Computed values

| Compound | Symmetry | Case | Functional | Result |
|---|---|---|---|---|
| Ti4V2C3N3 | P4mm, tetragonal | Fe on the vanadium site (Fe_{V}) (next to 4 C and 2 N), 1 of 8 replaced | PBEsol | lattice constant a 2.951 Å; lattice constant c 12.69 Å; mean distance from the doped site to its 6 nearest neighbours 2.101 Å; change in volume per atom -0.091 % |
| Y2VIr3 | R-3m | - | r²SCAN | lattice constant a 5.562 Å; lattice constant c 11.91 Å |
| ordered Ga0.6Al0.4Sb | C2, monoclinic | B on the Al site (BAl), 1 of 8 replaced | r²SCAN | lattice constant a 13.63 Å; lattice constant b 6.108 Å; lattice constant c 9.642 Å; mean distance from the doped site to its 4 nearest neighbours 2.361 Å; change in volume per atom -2.312 % |
| ordered Cd0.5Hg0.5Te | P3121, trigonal | - | r²SCAN | lattice constant a 4.608 Å; lattice constant c 21.07 Å |
| Nb3Te | Pm-3n, cubic | Li on the Nb site (LiNb), with 16.7% lithium | r²SCAN | lattice constant a 5.254 Å; mean distance from the doped site to its 14 nearest neighbours 3.051 Å; change in volume per atom -0.965 % |
| TiPd2 | I4/mmm, tetragonal | Cd on the Pd site (CdPd), 1 of 18 replaced | r²SCAN | lattice constant a 3.263 Å; lattice constant c 8.678 Å; mean distance from the doped site to its 14 nearest neighbours 2.919 Å; change in volume per atom 1.137 % |
| Hg3Zn4Te7 | P1, triclinic | Ga on the Zn site (GaZn) (site 2 of 4), 1 of 8 replaced | r²SCAN | lattice constant a 4.477 Å; lattice constant b 10.04 Å; lattice constant c 10.97 Å; mean distance from the doped site to its 4 nearest neighbours 2.744 Å; change in volume per atom 1.375 % |
| Zn8S3Se3Te2 | P3m1 | As substituting for Te (site 1 of 2), 1 in 6 | r²SCAN | lattice constant a 3.984 Å; lattice constant c 26.34 Å; mean distance from the doped site to its 4 nearest neighbours 2.385 Å; change in volume per atom -1.300 % |